Simulation summary

Formula & System & Method & Remark & log10 of the forward rate coefficient in s⁻¹ at 200 °C & log10 of the forward rate coefficient in s⁻¹ at 300 °C & log10 of the forward rate coefficient in s⁻¹ at 400 °C \\
\hline
CH3CH2I* → CH2CH2I* + H* on acac-precovered Rh(111) (1.9 acac/nm²) & 1.57 nm² cell, acac: acetylacetonate & harmonic transition-state theory on rev-vdW-DF2 & this method missed its lab check on clean surfaces' barriers & 3.9 & 5.3 & 6.3 \\